Y5Pt6 (Cmmm); r²SCAN; interband contribution to ε_2 at 3 eV: 16; interband contribution to ε_2 at 5 eV: 7.1
LaAuIn2 (Cmcm); r²SCAN; interband contribution to ε_2 at 0.5 eV: 26; interband contribution to ε_2 at 0.75 eV: 31; interband contribution to ε_2 at 1 eV: 41; interband contribution to ε_2 at 1.25 eV: 38; interband contribution to ε_2 at 1.5 eV: 30; interband contribution to ε_2 at 2 eV: 26
TaIr2Pd (P4/mmm); r²SCAN; interband contribution to ε_2 at 0.5 eV: 21; interband contribution to ε_2 at 0.75 eV: 29; interband contribution to ε_2 at 1 eV: 34; interband contribution to ε_2 at 1.25 eV: 30; interband contribution to ε_2 at 1.5 eV: 27; interband contribution to ε_2 at 2 eV: 32
La2CuN2F2 (I4/mmm); r²SCAN; interband contribution to ε_2 at 3 eV: 1.5; interband contribution to ε_2 at 5 eV: 2.9
Zr4GaC2As (P-6m2); r²SCAN; interband contribution to ε_2 at 3 eV: 13; interband contribution to ε_2 at 5 eV: 8.7
Zr2As (I4/mmm); r²SCAN; interband contribution to ε_2 at 3 eV: 11; interband contribution to ε_2 at 5 eV: 11
Ca2IrIn3 (P6_3/mmc); r²SCAN; interband contribution to ε_2 at 3 eV: 11; interband contribution to ε_2 at 5 eV: 7.4
Hf8C3N4 (C2/m); r²SCAN; interband contribution to ε_2 at 0.5 eV: 51; interband contribution to ε_2 at 0.75 eV: 45; interband contribution to ε_2 at 1 eV: 38; interband contribution to ε_2 at 1.25 eV: 26; interband contribution to ε_2 at 1.5 eV: 19; interband contribution to ε_2 at 2 eV: 14
Hf4PdC2 (Cmcm); r²SCAN; interband contribution to ε_2 at 0.5 eV: 44; interband contribution to ε_2 at 0.75 eV: 40; interband contribution to ε_2 at 1 eV: 31; interband contribution to ε_2 at 1.25 eV: 27; interband contribution to ε_2 at 1.5 eV: 21; interband contribution to ε_2 at 2 eV: 12
SrCu2Sb2 (P4/nmm); r²SCAN; interband contribution to ε_2 at 3 eV: 16; interband contribution to ε_2 at 5 eV: 6.9
CePd2Al3 (P6/mmm); r²SCAN; interband contribution to ε_2 at 3 eV: 13; interband contribution to ε_2 at 5 eV: 7.5
Mg3PtAg2 (P-3m1); r²SCAN; interband contribution to ε_2 at 0.5 eV: 85; interband contribution to ε_2 at 0.75 eV: 33; interband contribution to ε_2 at 1 eV: 29; interband contribution to ε_2 at 1.25 eV: 14; interband contribution to ε_2 at 1.5 eV: 9.5; interband contribution to ε_2 at 2 eV: 11
HfIrGa2 (Cmcm); r²SCAN; interband contribution to ε_2 at 3 eV: 16; interband contribution to ε_2 at 5 eV: 11
MgZn2-type KAg2; r²SCAN; interband contribution to ε_2 at 0.5 eV: 40; interband contribution to ε_2 at 0.75 eV: 12; interband contribution to ε_2 at 1 eV: 16; interband contribution to ε_2 at 1.25 eV: 14; interband contribution to ε_2 at 1.5 eV: 11; interband contribution to ε_2 at 2 eV: 14
NbPd2Au (Pmmn); r²SCAN; interband contribution to ε_2 at 0.5 eV: 19; interband contribution to ε_2 at 0.75 eV: 20; interband contribution to ε_2 at 1 eV: 24; interband contribution to ε_2 at 1.25 eV: 29; interband contribution to ε_2 at 1.5 eV: 33; interband contribution to ε_2 at 2 eV: 29
Sc4RuRh3 (Pmmm); r²SCAN; interband contribution to ε_2 at 3 eV: 8.8; interband contribution to ε_2 at 5 eV: 15